DFT results

Crystal & Case & Functional & Result \\
\hline
the Σ3 (111)[1-10] symmetric tilt grain boundary in fcc Ir & pulled along its normal at 0 K with the lateral lattice held, 12-site bicrystal 2.7 Å across at its narrowest with boundaries 13 Å apart, 450 eV cutoff, strain counted from the clean bicrystal's length, tension positive & r²SCAN & tensile stress at 0% strain 0.2 GPa; tensile stress at 3% strain 18.8 GPa; tensile stress at 6% strain 32.4 GPa; tensile stress at 9% strain 42.0 GPa; tensile stress at 12% strain 47.9 GPa \\
Σ5 (310)[001] symmetric tilt grain boundary in fcc Ag & pulled along its normal at 0 K with the lateral lattice held, 40-site bicrystal 4.1 Å across at its narrowest with boundaries 13 Å apart, 450 eV cutoff, strain counted from the clean bicrystal's length, tension positive & r²SCAN & tensile stress at 14.25% strain 9.4 GPa \\
substitutional Ga at the Σ5(210)[001] symmetric tilt grain boundary in fcc Al & one Ga atom per 0.18 nm² of boundary, pulled along its normal at 0 K with the lateral lattice held, 32-site bicrystal 4.0 Å across at its narrowest with boundaries 15 Å apart, strain counted from the clean bicrystal's length, tension positive & r²SCAN & tensile stress at 12% strain 6.5 GPa \\
perfect crystal of bcc Mo & pulled normal to (310) at 0 K with the lateral lattice held and no shear, in its smallest cell, which allows no slip, tension positive & RPBE & tensile stress at 30% strain 37.3 GPa; tensile stress at 33% strain 37.2 GPa; tensile stress at 36% strain 37.0 GPa \\